{"compound": "La4PtO7", "space_group": "C2/m, No. 12", "method": "r2SCAN", "elastic tensor component C46 [GPa]": -18.5}
{"compound": "AgZr2TeO8", "space_group": "C2/m, No. 12", "method": "r2SCAN", "elastic tensor component C44 [GPa]": 59.9, "elastic tensor component C55 [GPa]": 36.9, "elastic tensor component C66 [GPa]": 42.5, "elastic tensor component C15 [GPa]": 11.6, "elastic tensor component C25 [GPa]": 13.9, "elastic tensor component C35 [GPa]": -10.3}